Computed values

ordered Sr0.75Ca0.25B2O4 (#2) by r2SCAN meta-GGA => magnetic moment 0.00 μB per atom
TbPd4In3 (#123) by GGA-PBE (remark: 4f moments left out) => magnetic moment 0.00 μB per atom
YTaO3(TeO3) (#4) by GGA-PBE => magnetic moment 0.00 μB per atom
Cs4HgCrCl8 (C2/m) by r²SCAN+U (remark: the magnetic order is undecided) => magnetic moment 0.29 μB per atom
NbFe3B2 (#191) by GGA-PBE => magnetic moment 0.45 μB per atom
RbNiZn4Sb2 (#123) by r²SCAN+rVV10 => magnetic moment 0.00 μB per atom
zirconium germanate (ZrGeO4) (#141) by GGA-PBE => magnetic moment 0.00 μB per atom
HfNF (#9) by r2SCAN meta-GGA => magnetic moment 0.00 μB per atom
ZrTi2Nb (#59) by GGA-PBE => magnetic moment 0.00 μB per atom
AsBrCl4 (Pmmn) by r²SCAN+D4 => magnetic moment 0.00 μB per atom
RbAgPd2O4 (#139) by r2SCAN meta-GGA => magnetic moment 0.00 μB per atom
AgPdTe2 (#164) by r²SCAN+rVV10 => magnetic moment 0.00 μB per atom